{"formula": "rhombohedral Ni2Ru3", "sg": "R-3m, rhombohedral", "case": "same cell size and shape as Ni2Cu3", "xc": "TM", "N(E) within ~0.2 eV of EF [states/eV per atom]": 1.226}
{"formula": "cubic CuPd2In", "sg": "Fm-3m, cubic", "xc": "DFT (r2SCAN)", "N(E) within ~0.2 eV of EF [states/eV per atom]": 0.381, "average Fermi velocity [10⁵ m/s]": 8.629}
{"formula": "Ta4Ti2C3", "sg": "P31m", "xc": "DFT-LDA", "N(E) within ~0.2 eV of EF [states/eV per atom]": 0.824}
{"formula": "cubic SrYIr4", "sg": "F-43m, cubic", "case": "same cell size and shape as CaYIr4", "xc": "rVV10", "N(E) within ~0.2 eV of EF [states/eV per atom]": 0.942}
{"formula": "InSnSb", "sg": "P3m1", "case": "on the lattice of AuSnSb", "xc": "hybrid DFT (HSE06)", "N(E) within ~0.2 eV of EF [states/eV per atom]": 0.347}
{"formula": "orthorhombic YGe3", "sg": "Cmcm, orthorhombic", "case": "ε = +2% along [010], all other strain components zero", "xc": "DFT (r2SCAN)", "N(E) within ~0.2 eV of EF [states/eV per atom]": 0.284, "total energy per atom referenced to zero strain [meV atom⁻¹]": 3.736, "applied uniaxial stress (σ > 0 for tension) [GPa]": 2.795}
{"formula": "BaPt2Li4", "sg": "I4/mmm", "xc": "mBEEF", "N(E) within ~0.2 eV of EF [states/eV per atom]": 0.488}
{"formula": "tetragonal Fe5S4", "sg": "I4/m, tetragonal", "xc": "vdW-DF-cx", "N(E) within ~0.2 eV of EF [states/eV per atom]": 1.095, "spin polarization near EF [%]": -32.07, "max. atomic spin moment ms [Bohr magnetons]": 2.648}
{"formula": "trigonal NiPtBi2", "sg": "P-3m1, trigonal", "xc": "DFT (PBEsol)", "N(E) within ~0.2 eV of EF [states/eV per atom]": 0.545, "average Fermi velocity [10⁵ m/s]": 7.463, "modulus of rigidity (Hill average) [GPa]": 37.29, "Hill-averaged Young's modulus [GPa]": 100.8, "C11 [GPa]": 152.2, "C12 [GPa]": 90.52}
{"formula": "CrSi2-type tantalum digermanide", "case": "at 5 GPa", "xc": "r2SCAN+SOC", "N(E) within ~0.2 eV of EF [states/eV per atom]": 0.341}
{"formula": "trigonal TaNbV2C2", "sg": "P3m1, trigonal", "xc": "TPSS", "N(E) within ~0.2 eV of EF [states/eV per atom]": 0.432}
{"formula": "cubic FeRhCoSi", "sg": "F-43m, cubic", "case": "uniaxial [001] strain of +2%", "xc": "DFT-LDA", "N(E) within ~0.2 eV of EF [states/eV per atom]": 1.449, "average Fermi velocity [10⁵ m/s]": 1.940, "spin polarization near EF [%]": -66.80, "max. atomic spin moment ms [Bohr magnetons]": 2.737}
{"formula": "Y2CuAu", "sg": "Fm-3m", "case": "on the lattice of Y2CuGa", "xc": "MS0", "N(E) within ~0.2 eV of EF [states/eV per atom]": 0.530, "average Fermi velocity [10⁵ m/s]": 4.915}
{"formula": "ZnYGaSn", "sg": "Pmmm", "xc": "DFT (PBEsol)", "N(E) within ~0.2 eV of EF [states/eV per atom]": 0.441, "modulus of rigidity (Hill average) [GPa]": 37.81, "Hill-averaged Young's modulus [GPa]": 96.66, "directionally averaged bare plasma frequency [eV]": 6.547, "⟨ρλ⟩ (orientational average) [10⁻¹⁶ Ω m²]": 10.71, "ν_VRH": 0.278}
{"formula": "InGa2Se2", "sg": "R3m", "xc": "DFT-LDA", "N(E) within ~0.2 eV of EF [states/eV per atom]": 0.304}
{"formula": "cubic SrAg5", "sg": "F-43m, cubic", "case": "at 1 GPa", "xc": "DFT (PBEsol)", "remark": "doubtful", "N(E) within ~0.2 eV of EF [states/eV per atom]": 0.507}
{"formula": "tetragonal LaCoNiB2", "sg": "I-4m2, tetragonal", "xc": "hybrid DFT (HSE06)", "N(E) within ~0.2 eV of EF [states/eV per atom]": 0.275, "modulus of rigidity (Hill average) [GPa]": 93.53, "Hill-averaged Young's modulus [GPa]": 230.6, "C11 [GPa]": 298.8, "C12 [GPa]": 88.90, "C13 [GPa]": 82.93}
{"formula": "NiAlH6", "sg": "R-3", "xc": "PBEsol+SOC", "N(E) within ~0.2 eV of EF [states/eV per atom]": 0.138}
{"formula": "Ni3In2Te2", "sg": "R-3m", "xc": "DFT (PBEsol)", "N(E) within ~0.2 eV of EF [states/eV per atom]": 0.490, "modulus of rigidity (Hill average) [GPa]": 37.03, "Hill-averaged Young's modulus [GPa]": 96.30, "C11 [GPa]": 134.6, "C12 [GPa]": 61.97, "C13 [GPa]": 54.89}
{"formula": "orthorhombic PtAu5", "sg": "Cmmm, orthorhombic", "case": "(100) biaxial strain, ε = -3.6%", "xc": "DFT (r2SCAN)", "N(E) within ~0.2 eV of EF [states/eV per atom]": 0.247, "total energy per atom referenced to zero strain [meV atom⁻¹]": 23.46, "average in-plane stress (tensile positive) [GPa]": -7.016}
{"formula": "B33 NiTi", "sg": "Cmcm", "case": "-1.5% biaxial strain in the (001) plane", "xc": "TM", "N(E) within ~0.2 eV of EF [states/eV per atom]": 0.673, "average Fermi velocity [10⁵ m/s]": 2.103}
{"formula": "orthorhombic VMoS4", "sg": "Amm2, orthorhombic", "xc": "TASK", "N(E) within ~0.2 eV of EF [states/eV per atom]": 0.410}
{"formula": "WV2C3", "sg": "Cm", "xc": "BEEF-vdW", "N(E) within ~0.2 eV of EF [states/eV per atom]": 0.854}
{"formula": "LiBa2TiO6", "sg": "Fm-3m", "xc": "DFT (PBEsol)", "remark": "doubtful: two programs disagree under PBEsol", "N(E) within ~0.2 eV of EF [states/eV per atom]": 0.661, "max. atomic spin moment ms [Bohr magnetons]": 0.489}